Relaxed structures from a DFT study of the etch step (*GeH)(*Si)2Si(OH) + H2O(g) + H2O(g) → (*GeH)(*Si)Si(OH)2 + *SiH + H2O(g) (H2O breaking the Si-Si back bond, with a second H2O as the proton's relay) on Si0.5Ge0.5(100)-(2×1), with one H on each dimer atom

They can include metastable forms, forms that only their symmetry keeps from distorting, and reference structures, such as a clean host or a free molecule. Many lattices were held, and may come from another functional. Learned potentials proposed many of the starting structures, and made any amorphous part.

A slab (28 Ge, 24 H, 1 O and 28 Si atoms), relaxed in r2SCAN+rVV10 with the first 32 atoms held:
81
Lattice="11.0667 0 0 0 11.0667 0 0 0 27.5" pbc="T T F"
H 3.598 0.842 6.015
H 9.121 0.841 6.005
H 4.704 1.916 6.021
H 10.257 1.954 6.036
H 0.807 3.582 6.037
H 6.372 3.599 6.017
H 1.93 4.685 6.029
H 7.483 4.721 6.046
H 9.133 6.326 6.044
H 3.584 6.371 6
H 4.724 7.489 6.036
H 10.237 7.505 6.044
H 0.831 9.102 6.049
H 6.342 9.119 6.042
H 1.928 10.234 6.017
H 7.467 10.225 6.018
Ge 2.767 0 6.959
Ge 8.3 0 6.959
Si 0 2.767 6.959
Ge 5.533 2.767 6.959
Ge 2.767 5.533 6.959
Si 8.3 5.533 6.959
Si 0 8.3 6.959
Si 5.533 8.3 6.959
Si 1.383 1.383 8.343
Ge 6.917 1.383 8.343
Si 4.15 4.15 8.343
Ge 9.683 4.15 8.343
Si 1.383 6.917 8.343
Si 6.917 6.917 8.343
Ge 4.15 9.683 8.343
Ge 9.683 9.683 8.343
Si 2.723 2.808 9.673
Si 0.053 5.515 9.705
Ge 5.533 5.532 9.726
Ge 2.756 8.276 9.745
Si 8.257 8.301 9.689
Si 5.548 11.047 9.718
Ge 11.065 0.045 9.764
Ge 8.333 2.739 9.791
Ge 4.113 1.384 10.991
Ge 9.667 6.904 10.995
Si 1.366 4.126 11.132
Si 6.934 4.163 11.069
Si 1.398 9.701 11.061
Si 9.716 1.397 11.236
Ge 4.163 6.917 11.231
Ge 6.905 9.664 11.173
Ge 5.533 2.773 12.377
Si 8.279 5.542 12.364
Ge 11.059 8.328 12.379
Si 2.771 11.045 12.365
Si 0.04 2.764 12.577
Ge 2.725 5.486 12.622
Ge 8.339 11.055 12.644
Si 5.542 8.301 12.652
Si 1.449 1.278 13.816
Si 4.084 9.763 13.846
Ge 6.828 1.432 13.945
Ge 9.634 4.232 13.856
Si 6.99 6.831 13.854
Ge 1.291 6.982 13.944
Si 9.772 9.606 13.931
Ge 4.222 4.074 13.963
Si 4.994 0.441 15.12
Ge 3.252 2.161 15.148
Si 6.068 5.073 15.127
Si 10.526 6.042 15.148
Ge 8.797 7.773 15.14
Ge 2.262 8.882 15.136
Si 0.487 10.602 15.091
Ge 7.781 3.317 15.173
H 5.338 0.031 16.513
H 5.728 5.489 16.52
H 10.864 5.638 16.544
H 2.814 2.493 16.597
H 8.194 2.975 16.623
H 8.363 8.144 16.575
H 2.671 8.541 16.589
O 11.063 11.051 16.612
H 0.617 0.504 17.134

A slab (28 Ge, 28 H, 3 O and 28 Si atoms), relaxed in r2SCAN+rVV10 with the first 32 atoms held:
87
Lattice="11.0667 0 0 0 11.0667 0 0 0 27.5" pbc="T T F"
H 3.598 0.842 6.015
H 9.121 0.841 6.005
H 4.704 1.916 6.021
H 10.257 1.954 6.036
H 0.807 3.582 6.037
H 6.372 3.599 6.017
H 1.93 4.685 6.029
H 7.483 4.721 6.046
H 9.133 6.326 6.044
H 3.584 6.371 6
H 4.724 7.489 6.036
H 10.237 7.505 6.044
H 0.831 9.102 6.049
H 6.342 9.119 6.042
H 1.928 10.234 6.017
H 7.467 10.225 6.018
Ge 2.767 0 6.959
Ge 8.3 0 6.959
Si 0 2.767 6.959
Ge 5.533 2.767 6.959
Ge 2.767 5.533 6.959
Si 8.3 5.533 6.959
Si 0 8.3 6.959
Si 5.533 8.3 6.959
Si 1.383 1.383 8.343
Ge 6.917 1.383 8.343
Si 4.15 4.15 8.343
Ge 9.683 4.15 8.343
Si 1.383 6.917 8.343
Si 6.917 6.917 8.343
Ge 4.15 9.683 8.343
Ge 9.683 9.683 8.343
Si 2.72 2.806 9.671
Si 0.052 5.511 9.705
Ge 5.534 5.533 9.725
Ge 2.753 8.281 9.745
Si 8.258 8.304 9.686
Si 5.548 11.05 9.719
Ge 11.064 0.047 9.768
Ge 8.337 2.737 9.795
Ge 4.105 1.383 10.99
Ge 9.666 6.902 10.989
Si 1.354 4.111 11.132
Si 6.935 4.162 11.067
Si 1.398 9.704 11.067
Si 9.72 1.397 11.25
Ge 4.162 6.919 11.224
Ge 6.924 9.681 11.169
Ge 5.533 2.769 12.369
Si 8.278 5.545 12.364
Ge 11.054 8.325 12.375
Si 2.765 11.053 12.378
Si 0.04 2.754 12.607
Ge 2.72 5.473 12.595
Si 5.555 8.315 12.623
Ge 8.355 11.06 12.67
Si 6.982 6.85 13.834
Si 4.106 9.763 13.825
Si 1.446 1.264 13.863
Ge 4.217 4.085 13.939
Ge 9.615 4.229 13.871
Ge 1.304 6.967 13.913
Si 9.806 9.61 13.947
Ge 6.833 1.45 13.951
Si 5.007 0.437 15.113
Ge 3.28 2.167 15.138
Si 6.032 5.117 15.104
Si 10.522 6.063 15.117
Ge 8.788 7.786 15.125
Ge 2.286 8.86 15.078
Ge 7.73 3.362 15.182
Si 0.51 10.585 15.164
O 9.703 1.153 15.681
H 10.216 1.828 16.193
H 9.296 0.618 16.374
H 5.341 0.025 16.51
H 5.672 5.544 16.49
H 10.872 5.691 16.53
H 2.712 8.491 16.53
H 2.898 2.506 16.61
H 8.365 8.136 16.571
H 8.075 3.108 16.666
H 0.067 3.857 16.835
O 0.425 10.788 16.827
H 1.034 2.67 17.024
O 0.1 2.92 17.074
H 1.044 10.222 17.298

A slab (28 Ge, 28 H, 3 O and 28 Si atoms), relaxed in r2SCAN+rVV10 with the first 32 atoms held:
87
Lattice="11.0667 0 0 0 11.0667 0 0 0 27.5" pbc="T T F"
H 3.598 0.842 6.015
H 9.121 0.841 6.005
H 4.704 1.916 6.021
H 10.257 1.954 6.036
H 0.807 3.582 6.037
H 6.372 3.599 6.017
H 1.93 4.685 6.029
H 7.483 4.721 6.046
H 9.133 6.326 6.044
H 3.584 6.371 6
H 4.724 7.489 6.036
H 10.237 7.505 6.044
H 0.831 9.102 6.049
H 6.342 9.119 6.042
H 1.928 10.234 6.017
H 7.467 10.225 6.018
Ge 2.767 0 6.959
Ge 8.3 0 6.959
Si 0 2.767 6.959
Ge 5.533 2.767 6.959
Ge 2.767 5.533 6.959
Si 8.3 5.533 6.959
Si 0 8.3 6.959
Si 5.533 8.3 6.959
Si 1.383 1.383 8.343
Ge 6.917 1.383 8.343
Si 4.15 4.15 8.343
Ge 9.683 4.15 8.343
Si 1.383 6.917 8.343
Si 6.917 6.917 8.343
Ge 4.15 9.683 8.343
Ge 9.683 9.683 8.343
Si 2.728 2.801 9.664
Si 0.042 5.543 9.697
Ge 5.528 5.534 9.722
Ge 2.743 8.28 9.748
Si 8.262 8.303 9.699
Si 5.567 11.04 9.728
Ge 11.063 0.042 9.765
Ge 8.336 2.724 9.791
Ge 4.118 1.371 10.985
Si 6.93 4.15 11.047
Ge 9.674 6.928 11.028
Si 1.367 4.152 11.079
Si 1.378 9.696 11.074
Si 9.727 1.391 11.248
Ge 4.152 6.921 11.223
Ge 6.943 9.67 11.21
Si 8.259 5.533 12.34
Ge 5.541 2.756 12.365
Si 2.752 11.047 12.355
Si 0.043 2.825 12.514
Ge 11.065 8.346 12.454
Ge 2.728 5.456 12.595
Si 5.521 8.312 12.64
Ge 8.405 11.047 12.731
Si 1.485 1.401 13.722
Ge 9.608 4.213 13.83
Si 6.927 6.792 13.804
Si 4.056 9.769 13.841
Ge 4.206 4.038 13.946
Ge 1.3 6.916 13.941
Ge 6.817 1.411 13.951
Si 9.798 9.554 14.098
H 0.518 0.503 14.416
Si 4.967 0.44 15.125
Ge 7.745 3.322 15.15
Si 6.023 5.062 15.102
Si 10.483 6.008 15.117
Ge 8.698 7.689 15.108
Ge 3.235 2.163 15.17
Ge 2.404 8.693 15.204
Si 0.331 9.764 15.905
O 0.081 2.876 16.389
H 5.32 0.019 16.512
H 0.188 1.913 16.489
H 5.695 5.491 16.493
H 10.805 5.66 16.536
H 3.045 8.144 16.504
H 2.81 2.522 16.603
H 8.164 3.006 16.613
H 8.245 7.988 16.553
O 0.414 0.133 16.745
H 10.244 3.047 16.678
H 10.974 7.84 17.09
O 10.939 8.798 17.175
H 0.386 11.029 17.695

A slab (28 Ge, 28 H, 3 O and 28 Si atoms), relaxed in r2SCAN+rVV10 with the first 32 atoms held:
87
Lattice="11.0667 0 0 0 11.0667 0 0 0 27.5" pbc="T T F"
H 3.598 0.842 6.015
H 9.121 0.841 6.005
H 4.704 1.916 6.021
H 10.257 1.954 6.036
H 0.807 3.582 6.037
H 6.372 3.599 6.017
H 1.93 4.685 6.029
H 7.483 4.721 6.046
H 9.133 6.326 6.044
H 3.584 6.371 6
H 4.724 7.489 6.036
H 10.237 7.505 6.044
H 0.831 9.102 6.049
H 6.342 9.119 6.042
H 1.928 10.234 6.017
H 7.467 10.225 6.018
Ge 2.767 0 6.959
Ge 8.3 0 6.959
Si 0 2.767 6.959
Ge 5.533 2.767 6.959
Ge 2.767 5.533 6.959
Si 8.3 5.533 6.959
Si 0 8.3 6.959
Si 5.533 8.3 6.959
Si 1.383 1.383 8.343
Ge 6.917 1.383 8.343
Si 4.15 4.15 8.343
Ge 9.683 4.15 8.343
Si 1.383 6.917 8.343
Si 6.917 6.917 8.343
Ge 4.15 9.683 8.343
Ge 9.683 9.683 8.343
Si 2.722 2.807 9.673
Si 0.053 5.515 9.705
Ge 5.532 5.534 9.726
Ge 2.754 8.279 9.746
Si 8.256 8.302 9.689
Si 5.548 11.047 9.718
Ge -0.001 0.045 9.765
Ge 8.333 2.739 9.791
Ge 4.112 1.382 10.99
Ge 9.668 6.905 10.994
Si 1.366 4.126 11.132
Si 6.933 4.161 11.065
Si 1.397 9.701 11.066
Si 9.714 1.395 11.238
Ge 4.161 6.92 11.23
Ge 6.907 9.667 11.174
Ge 5.533 2.772 12.373
Si 8.279 5.54 12.358
Ge 11.052 8.332 12.383
Si 2.769 11.048 12.369
Si 0.041 2.759 12.578
Ge 2.724 5.488 12.619
Si 5.539 8.307 12.649
Ge 8.343 11.053 12.65
Si 1.456 1.286 13.825
Si 6.985 6.831 13.84
Ge 6.824 1.428 13.943
Ge 9.636 4.233 13.854
Ge 1.29 6.982 13.94
Si 9.781 9.617 13.945
Si 4.085 9.768 13.851
Ge 4.216 4.072 13.955
Si 4.988 0.452 15.126
Si 6.055 5.084 15.116
Si 10.524 6.045 15.143
Ge 8.79 7.772 15.122
Ge 2.266 8.874 15.137
Si 0.516 10.61 15.105
Ge 3.25 2.174 15.163
Ge 7.765 3.33 15.156
H 5.339 0.042 16.518
H 5.726 5.497 16.512
H 10.856 5.648 16.544
O 0.161 0.095 16.623
H 2.819 2.52 16.604
H 8.172 3.006 16.62
H 8.328 8.099 16.56
H 2.67 8.53 16.591
H 9.296 0.439 16.745
O 8.432 0.026 16.924
H 7.841 0.75 17.155
H 11.024 10.469 17.3
H 9.282 9.825 18.061
H 10.079 8.511 18.196
O 10.132 9.456 18.37

A slab (28 Ge, 28 H, 3 O and 28 Si atoms), relaxed in r2SCAN+rVV10 with the first 32 atoms held:
87
Lattice="11.0667 0 0 0 11.0667 0 0 0 27.5" pbc="T T F"
H 3.598 0.842 6.015
H 9.121 0.841 6.005
H 4.704 1.916 6.021
H 10.257 1.954 6.036
H 0.807 3.582 6.037
H 6.372 3.599 6.017
H 1.93 4.685 6.029
H 7.483 4.721 6.046
H 9.133 6.326 6.044
H 3.584 6.371 6
H 4.724 7.489 6.036
H 10.237 7.505 6.044
H 0.831 9.102 6.049
H 6.342 9.119 6.042
H 1.928 10.234 6.017
H 7.467 10.225 6.018
Ge 2.767 0 6.959
Ge 8.3 0 6.959
Si 0 2.767 6.959
Ge 5.533 2.767 6.959
Ge 2.767 5.533 6.959
Si 8.3 5.533 6.959
Si 0 8.3 6.959
Si 5.533 8.3 6.959
Si 1.383 1.383 8.343
Ge 6.917 1.383 8.343
Si 4.15 4.15 8.343
Ge 9.683 4.15 8.343
Si 1.383 6.917 8.343
Si 6.917 6.917 8.343
Ge 4.15 9.683 8.343
Ge 9.683 9.683 8.343
Si 2.722 2.808 9.673
Si 0.053 5.513 9.704
Ge 5.532 5.535 9.726
Ge 2.755 8.279 9.746
Si 8.256 8.301 9.689
Si 5.546 11.047 9.718
Ge -0.001 0.046 9.765
Ge 8.334 2.74 9.791
Ge 4.108 1.381 10.993
Ge 9.667 6.902 10.992
Si 1.366 4.125 11.134
Si 6.935 4.165 11.066
Si 1.399 9.703 11.065
Si 9.718 1.399 11.237
Ge 4.161 6.919 11.232
Ge 6.903 9.664 11.173
Ge 5.534 2.773 12.369
Si 8.277 5.545 12.364
Ge 11.06 8.324 12.374
Si 2.765 11.049 12.376
Si 0.042 2.762 12.583
Ge 2.722 5.489 12.62
Ge 8.342 11.053 12.639
Si 5.538 8.306 12.654
Si 1.443 1.279 13.836
Ge 6.826 1.427 13.938
Ge 9.638 4.24 13.856
Si 6.989 6.838 13.853
Ge 1.294 6.987 13.945
Si 9.778 9.604 13.921
Si 4.08 9.765 13.854
Ge 4.223 4.077 13.951
Si 4.994 0.445 15.125
Ge 3.259 2.172 15.146
Si 6.059 5.083 15.12
Si 10.526 6.05 15.149
Ge 8.797 7.781 15.138
Ge 2.258 8.885 15.146
Si 0.476 10.597 15.109
Ge 7.77 3.327 15.153
H 5.347 0.041 16.518
H 5.722 5.485 16.517
H 10.862 5.642 16.545
H 2.851 2.535 16.596
H 8.175 3.004 16.617
H 8.365 8.156 16.573
H 2.67 8.53 16.594
O 11.033 11.017 16.614
H 0.558 0.462 17.229
H 9.569 0.593 17.751
H 8.713 1.773 18.233
H 1.371 2.254 18.364
O 9.347 1.117 18.54
O 1.003 1.386 18.555
H 0.063 1.534 18.791

A slab (28 Ge, 28 H, 3 O and 28 Si atoms), relaxed in r2SCAN+rVV10 with the first 32 atoms held:
87
Lattice="11.0667 0 0 0 11.0667 0 0 0 27.5" pbc="T T F"
H 3.598 0.842 6.015
H 9.121 0.841 6.005
H 4.704 1.916 6.021
H 10.257 1.954 6.036
H 0.807 3.582 6.037
H 6.372 3.599 6.017
H 1.93 4.685 6.029
H 7.483 4.721 6.046
H 9.133 6.326 6.044
H 3.584 6.371 6
H 4.724 7.489 6.036
H 10.237 7.505 6.044
H 0.831 9.102 6.049
H 6.342 9.119 6.042
H 1.928 10.234 6.017
H 7.467 10.225 6.018
Ge 2.767 0 6.959
Ge 8.3 0 6.959
Si 0 2.767 6.959
Ge 5.533 2.767 6.959
Ge 2.767 5.533 6.959
Si 8.3 5.533 6.959
Si 0 8.3 6.959
Si 5.533 8.3 6.959
Si 1.383 1.383 8.343
Ge 6.917 1.383 8.343
Si 4.15 4.15 8.343
Ge 9.683 4.15 8.343
Si 1.383 6.917 8.343
Si 6.917 6.917 8.343
Ge 4.15 9.683 8.343
Ge 9.683 9.683 8.343
Si 2.723 2.808 9.675
Si 0.053 5.513 9.705
Ge 5.532 5.535 9.725
Ge 2.756 8.279 9.745
Si 8.256 8.302 9.69
Si 5.545 11.048 9.72
Ge 0 0.044 9.765
Ge 8.336 2.74 9.79
Ge 4.106 1.38 10.997
Ge 9.668 6.902 10.993
Si 1.366 4.126 11.135
Si 6.936 4.164 11.063
Si 1.4 9.702 11.065
Si 9.72 1.4 11.236
Ge 4.162 6.92 11.23
Ge 6.902 9.665 11.174
Ge 5.54 2.771 12.367
Si 8.276 5.544 12.363
Ge 11.06 8.325 12.375
Si 2.761 11.049 12.382
Si 0.047 2.76 12.584
Ge 2.726 5.49 12.621
Ge 8.343 11.055 12.637
Si 5.535 8.305 12.654
Si 1.442 1.278 13.848
Ge 6.832 1.43 13.939
Ge 4.23 4.076 13.949
Ge 9.631 4.228 13.854
Si 6.986 6.836 13.851
Ge 1.303 6.994 13.949
Si 9.784 9.613 13.918
Si 4.077 9.764 13.858
Si 5.001 0.444 15.12
Ge 3.269 2.17 15.144
Si 6.07 5.074 15.121
Si 10.512 6.061 15.12
Ge 8.788 7.796 15.126
Si 0.459 10.612 15.137
Ge 7.78 3.314 15.175
Ge 2.25 8.898 15.158
H 5.35 0.042 16.514
H 5.724 5.484 16.515
H 10.823 5.677 16.537
H 2.879 2.523 16.597
H 8.196 2.981 16.628
H 8.368 8.151 16.569
H 2.671 8.526 16.601
O 10.974 11.016 16.618
H 0.468 0.446 17.268
H 0.574 4.417 17.638
H 2.056 4.31 17.988
O 1.185 4.003 18.264
H 1.207 2.238 18.39
O 1.289 1.263 18.466
H 0.912 1.041 19.323

A slab (28 Ge, 28 H, 3 O and 28 Si atoms), relaxed in r2SCAN+rVV10 with the first 32 atoms held:
87
Lattice="11.0667 0 0 0 11.0667 0 0 0 27.5" pbc="T T F"
H 3.598 0.842 6.015
H 9.121 0.841 6.005
H 4.704 1.916 6.021
H 10.257 1.954 6.036
H 0.807 3.582 6.037
H 6.372 3.599 6.017
H 1.93 4.685 6.029
H 7.483 4.721 6.046
H 9.133 6.326 6.044
H 3.584 6.371 6
H 4.724 7.489 6.036
H 10.237 7.505 6.044
H 0.831 9.102 6.049
H 6.342 9.119 6.042
H 1.928 10.234 6.017
H 7.467 10.225 6.018
Ge 2.767 0 6.959
Ge 8.3 0 6.959
Si 0 2.767 6.959
Ge 5.533 2.767 6.959
Ge 2.767 5.533 6.959
Si 8.3 5.533 6.959
Si 0 8.3 6.959
Si 5.533 8.3 6.959
Si 1.383 1.383 8.343
Ge 6.917 1.383 8.343
Si 4.15 4.15 8.343
Ge 9.683 4.15 8.343
Si 1.383 6.917 8.343
Si 6.917 6.917 8.343
Ge 4.15 9.683 8.343
Ge 9.683 9.683 8.343
Si 2.722 2.807 9.673
Si 0.053 5.514 9.703
Ge 5.533 5.533 9.727
Ge 2.754 8.278 9.746
Si 8.256 8.303 9.688
Si 5.549 11.048 9.717
Ge 11.065 0.045 9.766
Ge 8.333 2.74 9.793
Ge 4.113 1.383 10.99
Ge 9.667 6.903 10.99
Si 1.362 4.122 11.131
Si 6.933 4.162 11.07
Si 1.398 9.701 11.065
Si 9.715 1.396 11.24
Ge 4.162 6.919 11.231
Ge 6.909 9.671 11.173
Ge 5.536 2.767 12.378
Si 8.279 5.545 12.361
Ge 11.055 8.326 12.378
Si 2.771 11.048 12.367
Si 0.041 2.758 12.584
Ge 2.721 5.481 12.613
Si 5.544 8.31 12.644
Ge 8.341 11.058 12.654
Si 1.452 1.275 13.828
Si 6.988 6.842 13.843
Si 4.091 9.769 13.844
Ge 9.63 4.232 13.857
Ge 1.295 6.977 13.937
Si 9.783 9.611 13.935
Ge 6.828 1.432 13.961
Ge 4.213 4.072 13.952
Si 4.992 0.445 15.132
Si 6.046 5.095 15.105
Si 10.525 6.045 15.141
Ge 8.796 7.778 15.133
Ge 2.281 8.866 15.128
Si 0.519 10.581 15.103
Ge 3.253 2.167 15.157
Ge 7.753 3.345 15.164
H 5.335 0.024 16.522
H 5.713 5.507 16.501
H 10.859 5.634 16.542
H 2.818 2.518 16.6
H 8.132 3.07 16.634
H 8.363 8.137 16.574
H 2.688 8.522 16.579
O 0.185 11.022 16.659
H 10.299 10.968 16.922
O 8.728 0.391 17.32
H 10.576 3.241 17.293
H 0.067 1.8 17.367
H 9.083 1.26 17.607
O 10.521 2.422 17.798
H 8.287 0.012 18.086

A slab (28 Ge, 26 H, 2 O and 28 Si atoms), relaxed in r2SCAN+rVV10 with the first 32 atoms held:
84
Lattice="11.0667 0 0 0 11.0667 0 0 0 27.5" pbc="T T F"
H 3.598 0.842 6.015
H 9.121 0.841 6.005
H 4.704 1.916 6.021
H 10.257 1.954 6.036
H 0.807 3.582 6.037
H 6.372 3.599 6.017
H 1.93 4.685 6.029
H 7.483 4.721 6.046
H 9.133 6.326 6.044
H 3.584 6.371 6
H 4.724 7.489 6.036
H 10.237 7.505 6.044
H 0.831 9.102 6.049
H 6.342 9.119 6.042
H 1.928 10.234 6.017
H 7.467 10.225 6.018
Ge 2.767 0 6.959
Ge 8.3 0 6.959
Si 0 2.767 6.959
Ge 5.533 2.767 6.959
Ge 2.767 5.533 6.959
Si 8.3 5.533 6.959
Si 0 8.3 6.959
Si 5.533 8.3 6.959
Si 1.383 1.383 8.343
Ge 6.917 1.383 8.343
Si 4.15 4.15 8.343
Ge 9.683 4.15 8.343
Si 1.383 6.917 8.343
Si 6.917 6.917 8.343
Ge 4.15 9.683 8.343
Ge 9.683 9.683 8.343
Si 2.729 2.802 9.664
Si 0.039 5.547 9.695
Ge 5.528 5.534 9.724
Ge 2.743 8.279 9.748
Si 8.262 8.303 9.7
Si 5.571 11.036 9.727
Ge 11.062 0.042 9.766
Ge 8.332 2.726 9.79
Ge 4.122 1.37 10.982
Ge 9.674 6.929 11.03
Si 1.372 4.164 11.073
Si 6.931 4.152 11.051
Si 1.371 9.687 11.076
Si 9.717 1.388 11.247
Ge 4.155 6.925 11.225
Ge 6.941 9.667 11.213
Si 8.263 5.534 12.343
Si 2.764 11.031 12.344
Ge 5.543 2.754 12.367
Si 0.031 2.843 12.49
Ge 11.063 8.339 12.466
Ge 2.72 5.476 12.601
Si 5.527 8.309 12.648
Ge 8.399 11.04 12.737
Si 1.487 1.41 13.666
Ge 9.619 4.232 13.835
Si 6.94 6.793 13.815
Ge 4.216 4.061 13.934
Si 4.055 9.763 13.85
Ge 6.82 1.418 13.959
Ge 1.296 6.923 13.971
Si 9.793 9.548 14.107
H 0.507 0.544 14.39
Si 4.965 0.442 15.124
Ge 3.236 2.173 15.129
Si 6.042 5.056 15.108
Ge 8.704 7.682 15.144
Ge 7.768 3.315 15.162
Si 10.492 6.009 15.164
Ge 2.387 8.716 15.217
Si 0.327 9.829 15.907
H 0.875 0.899 16.446
H 5.29 0.041 16.523
H 5.699 5.486 16.495
H 10.82 5.561 16.547
H 3.034 8.175 16.518
H 2.743 2.516 16.557
H 8.194 2.992 16.614
H 8.2 7.992 16.566
O 0.456 0.121 16.828
O 10.845 8.735 17.022
H 0.019 8.924 17.935

A slab (28 Ge, 26 H, 2 O and 28 Si atoms), relaxed in r2SCAN+rVV10 with the first 32 atoms held:
84
Lattice="11.0667 0 0 0 11.0667 0 0 0 27.5" pbc="T T F"
H 3.598 0.842 6.015
H 9.121 0.841 6.005
H 4.704 1.916 6.021
H 10.257 1.954 6.036
H 0.807 3.582 6.037
H 6.372 3.599 6.017
H 1.93 4.685 6.029
H 7.483 4.721 6.046
H 9.133 6.326 6.044
H 3.584 6.371 6
H 4.724 7.489 6.036
H 10.237 7.505 6.044
H 0.831 9.102 6.049
H 6.342 9.119 6.042
H 1.928 10.234 6.017
H 7.467 10.225 6.018
Ge 2.767 0 6.959
Ge 8.3 0 6.959
Si 0 2.767 6.959
Ge 5.533 2.767 6.959
Ge 2.767 5.533 6.959
Si 8.3 5.533 6.959
Si 0 8.3 6.959
Si 5.533 8.3 6.959
Si 1.383 1.383 8.343
Ge 6.917 1.383 8.343
Si 4.15 4.15 8.343
Ge 9.683 4.15 8.343
Si 1.383 6.917 8.343
Si 6.917 6.917 8.343
Ge 4.15 9.683 8.343
Ge 9.683 9.683 8.343
Si 2.729 2.801 9.664
Si 0.039 5.546 9.696
Ge 5.528 5.535 9.723
Ge 2.744 8.279 9.748
Si 8.261 8.303 9.701
Si 5.571 11.037 9.726
Ge 11.061 0.041 9.765
Ge 8.332 2.727 9.791
Ge 4.126 1.372 10.981
Ge 9.674 6.931 11.032
Si 1.372 4.162 11.074
Si 6.928 4.151 11.052
Si 1.379 9.694 11.072
Si 9.717 1.388 11.245
Ge 4.155 6.923 11.225
Ge 6.938 9.667 11.215
Si 8.26 5.534 12.344
Si 2.763 11.043 12.343
Ge 5.541 2.754 12.371
Si 0.037 2.833 12.49
Ge 0.007 8.341 12.458
Ge 2.728 5.468 12.599
Si 5.516 8.314 12.654
Ge 8.394 11.043 12.735
Si 1.474 1.396 13.681
Ge 9.613 4.217 13.826
Si 6.917 6.781 13.816
Ge 4.202 4.039 13.945
Si 4.04 9.77 13.856
Ge 6.812 1.414 13.965
Ge 1.306 6.922 13.96
Si 9.8 9.555 14.092
H 0.482 0.496 14.33
Si 4.95 0.449 15.131
Si 6.03 5.04 15.114
Si 10.507 5.99 15.139
Ge 8.721 7.662 15.087
Ge 3.203 2.165 15.153
Ge 7.767 3.309 15.164
Ge 2.378 8.711 15.227
Si 0.319 9.833 15.897
H 5.29 0.035 16.524
H 5.698 5.478 16.501
H 10.812 5.574 16.538
H 8.282 7.99 16.548
H 3.032 8.166 16.521
O 0.444 0.245 16.628
H 2.746 2.536 16.577
H 8.199 2.992 16.615
O 10.965 8.784 17.112
H 10.031 8.583 17.247
H 0.424 0.175 17.589

A slab (28 Ge, 26 H, 2 O and 28 Si atoms), relaxed in r2SCAN+rVV10 with the first 32 atoms held:
84
Lattice="11.0667 0 0 0 11.0667 0 0 0 27.5" pbc="T T F"
H 3.598 0.842 6.015
H 9.121 0.841 6.006
H 4.704 1.916 6.021
H 10.257 1.954 6.036
H 0.807 3.582 6.037
H 6.372 3.599 6.017
H 1.93 4.685 6.029
H 7.483 4.721 6.046
H 9.133 6.326 6.044
H 3.584 6.371 6
H 4.724 7.488 6.036
H 10.237 7.505 6.044
H 0.831 9.102 6.049
H 6.342 9.119 6.042
H 1.928 10.234 6.017
H 7.467 10.225 6.018
Ge 2.767 0 6.959
Ge 8.3 0 6.959
Si 0 2.767 6.959
Ge 5.533 2.767 6.959
Ge 2.767 5.533 6.959
Si 8.3 5.533 6.959
Si 0 8.3 6.959
Si 5.533 8.3 6.959
Si 1.383 1.383 8.343
Ge 6.917 1.383 8.343
Si 4.15 4.15 8.343
Ge 9.683 4.15 8.343
Si 1.383 6.917 8.343
Si 6.917 6.917 8.343
Ge 4.15 9.683 8.343
Ge 9.683 9.683 8.343
Si 2.729 2.801 9.665
Si 0.039 5.545 9.696
Ge 5.528 5.534 9.724
Ge 2.745 8.278 9.749
Si 8.263 8.301 9.701
Si 5.569 11.037 9.727
Ge 11.061 0.041 9.766
Ge 8.332 2.727 9.791
Ge 4.123 1.372 10.984
Ge 9.675 6.926 11.032
Si 1.373 4.162 11.074
Si 6.931 4.153 11.054
Si 1.373 9.687 11.075
Si 9.717 1.387 11.246
Ge 4.156 6.924 11.227
Ge 6.94 9.667 11.212
Si 8.262 5.535 12.349
Si 2.763 11.033 12.345
Ge 5.544 2.755 12.37
Si 0.032 2.839 12.49
Ge 0 8.336 12.463
Ge 2.724 5.47 12.603
Si 5.526 8.309 12.651
Ge 8.399 11.038 12.734
Si 1.493 1.414 13.672
Ge 9.62 4.229 13.835
Si 6.939 6.795 13.824
Ge 4.219 4.056 13.943
Si 4.053 9.766 13.85
Ge 6.821 1.417 13.96
Ge 1.301 6.92 13.969
Si 9.803 9.555 14.099
H 0.516 0.541 14.392
Si 4.965 0.443 15.127
Ge 3.235 2.172 15.142
Si 6.045 5.053 15.116
Ge 8.721 7.682 15.132
Ge 7.772 3.311 15.167
Si 10.5 6.003 15.163
Ge 2.398 8.706 15.221
Si 0.333 9.809 15.909
H 0.522 0.95 16.389
H 5.295 0.035 16.523
H 5.704 5.481 16.504
H 10.82 5.557 16.548
H 3.055 8.167 16.515
H 2.746 2.519 16.567
H 8.201 2.987 16.618
H 8.236 8.001 16.565
O 0.349 0.111 16.824
O 10.983 8.663 17.027
H 10.41 8.951 17.745
